With HSE06 (relaxed in HSE06), we obtain for the N dopant at the O site of amorphous Ga-Zn-O with cation ratio Ga:Zn = 5:1 (relative to half a molecule each of N2 and O2, electron chemical potential at the CBM, O site originally bonded to Ga at 1.82, 1.84 and 1.95 Å) (remark: a learned potential made the glass; not checked against measurements, and a related check on crystals missed; one site in one model; may include the glass's own relaxation) a formation energy (charge 0) of 4.56 eV and a formation energy (charge -1) of 3.34 eV. With optB88-vdW//rev-vdW-DF2, we obtain for Ru(Me-amd) adsorbed on Ru(10-11) (Me-amd: N,N'-dimethylacetamidinate) (remark: the same calculation in rev-vdW-DF2 missed its lab check) a formation energy (against Ru(s), CH4(g), NH3(g) and H2(g)) of 3.09 eV. With rev-vdW-DF2, we obtain for CF3C(O)O adsorbed on Rh(211) (remark: this method missed its lab check) a formation energy (against H2O(g), CH4(g), HF(g) and H2(g)) of 3.31 eV. Calculations on adsorbed CH3N on the silicon-terminated (210) surface of HfSi (indexed with b < c < a) with RPBE//rev-vdW-DF2 (remark: the same calculation in rev-vdW-DF2 missed its lab check) yield a formation energy (against CH4(g), NH3(g) and H2(g)) of 0.58 eV.